| Formula | System | Method | Remark | Result |
|---|---|---|---|---|
| gaseous C2F5Br | name: bromopentafluoroethane | binary-encounter-Bethe (BEB) theory on Hartree-Fock orbitals with an ωB97M-V threshold | this method missed its lab check | peak total electron-impact ionization cross section 10.5 Å² |
| gaseous CoF2(OH) | name: difluoro(hydroxo)cobalt | binary-encounter-Bethe (BEB) theory on G0W0 levels//ωB97X-D3(BJ) | not checked against measurements | peak total electron-impact ionization cross section 7.54 Å²; electron energy at the peak of the ionization cross section 118 eV |